Computed values

polar o-HfO2 with 6.25% of the cations replaced by Nd and 1.56% of the O sites left vacant as compensation ((001)-oriented film at -2% biaxial strain, single Hf30Nd2O63 special quasirandom structure) was studied in r2SCAN+rVV10, where its Z*(Nd), mean equals 4.19 e, its Z*(Hf), mean equals 5.18 e and its Z*(O), mean equals -2.60 e.